Simulation summary

DFT-r2SCAN gives In2Cu2Pd3 in No. 12 an average Bader volume per Pd atom of 17.4 Å3, an average Bader volume per Cu atom of 12.5 Å3 and an average Bader volume per In atom of 15.5 Å3.
DFT-r2SCAN predicts that AuPd4Sr2As3 in No. 115 has an average Bader volume per Sr atom of 18.3 Å3, an average Bader volume per Pd atom of 20.1 Å3, an average Bader volume per Au atom of 22.4 Å3 and an average Bader volume per As atom of 21.1 Å3.
r2SCAN+U gives Mn2Li2Si4O11 in No. 2 an average Bader volume per Li atom of 3.5 Å3, an average Bader volume per Mn atom of 10.1 Å3, an average Bader volume per Si atom of 2.8 Å3 and an average Bader volume per O atom of 16.2 Å3.
DFT-r2SCAN predicts that Ca2Pd4SnSb3 in P-4m2 has an average Bader volume per Ca atom of 15.2 Å3, an average Bader volume per Pd atom of 22.8 Å3, an average Bader volume per Sn atom of 23.5 Å3 and an average Bader volume per Sb atom of 26.3 Å3.
DFT-r2SCAN predicts that Sn2PdRuTa2 in No. 122 has an average Bader volume per Ta atom of 16.5 Å3, an average Bader volume per Ru atom of 21.4 Å3, an average Bader volume per Pd atom of 21.5 Å3 and an average Bader volume per Sn atom of 21.3 Å3.
DFT-r2SCAN predicts that GaNi2Sc2 in No. 71 has an average Bader volume per Sc atom of 11.4 Å3, an average Bader volume per Ni atom of 18.3 Å3 and an average Bader volume per Ga atom of 19.4 Å3.
DFT-r2SCAN gives Li2SbAsS4 in No. 74 an average Bader volume per Li atom of 3.8 Å3, an average Bader volume per Sb atom of 19.0 Å3, an average Bader volume per As atom of 15.7 Å3 and an average Bader volume per S atom of 27.7 Å3.
DFT-r2SCAN gives Pd4CaP2 in No. 65 an average Bader volume per Ca atom of 12.3 Å3, an average Bader volume per Pd atom of 17.1 Å3 and an average Bader volume per P atom of 15.8 Å3.
DFT-r2SCAN predicts that Ga3Zn2Sc2 in No. 63 has an average Bader volume per Sc atom of 12.5 Å3, an average Bader volume per Zn atom of 16.4 Å3 and an average Bader volume per Ga atom of 21.5 Å3.
DFT-r2SCAN predicts that Pd8Al17Si4 in I41/a has an average Bader volume per Pd atom of 28.4 Å3, an average Bader volume per Al atom of 8.6 Å3 and an average Bader volume per Si atom of 17.6 Å3.
r2SCAN+rVV10 predicts that ThCeCs2Se4 in No. 10 has an average Bader volume per Cs atom of 38.0 Å3, an average Bader volume per Ce atom of 22.4 Å3, an average Bader volume per Th atom of 23.5 Å3 and an average Bader volume per Se atom of 37.8 Å3.
r2SCAN+U+rVV10 predicts that In3Cr2Cl7 in C2/m has an average Bader volume per In atom of 29.8 Å3, an average Bader volume per Cr atom of 10.8 Å3 and an average Bader volume per Cl atom of 27.1 Å3.